Computed values

crystal & symmetry & method & CIELAB lightness L* & a* value & CIELAB b* & C* (CIELAB color) \\
\hline
Zr3Co2Au3 & P-62m & DFT (r2SCAN) & 77 & 4 & -1 & 4 \\
LaCo2Ga2B & P4/mmm & DFT (r2SCAN) & 74 & 1 & 3 & 3 \\
La3Ag4Si2 & C2/m & DFT (r2SCAN) & 75 & 2 & 3 & 4 \\
Mg4Ir & I4/m & DFT (r2SCAN) & 80 & -3 & 5 & 6 \\
Hf2ZnAl & Amm2 & DFT (r2SCAN) & 73 & 0.00 & 8 & 8 \\
ZrTaAu & P4/nmm & DFT (r2SCAN) & 76 & -1 & -2 & 3 \\
Y2CoIr & Fm-3m & DFT (r2SCAN) & 77 & 4 & 5 & 6 \\
YNi5B2 & Immm & DFT (r2SCAN) & 82 & 1 & 3 & 3 \\